crystal  space group  theory  heat of formation [eV/atom]
Au4In4Te7Se  Cm  r2SCAN  -0.35